Calculated properties

formula, symmetry, experiment, method, remark, result
TiCa2GeN4, I-4, -, DFT-PBEsol, -, a 5.374 Å; unit-cell edge length c 7.588 Å; ρ 3.890 g/cc; mean nearest-neighbour distance 2.011 Å
Hf, Fm-3m, Hf (P63/mmc): bulk modulus 109 GPa (300 K), CHGNet 0.3.0 (machine-learned potential), -, bulk modulus K 112 GPa
ZnAuMn2, P4/mmm, -, DFT-PBEsol, -, mean density of states in a window of roughly ±0.4 eV centred on EF 0.674 states/eV per atom; max. atomic spin moment ms 3.423 μ_B
ZrNbSi2O8, I-4m2, -, rSCAN, doubtful: it includes the strain energy of another functional's geometry, enthalpy of formation -3.06 eV atom⁻¹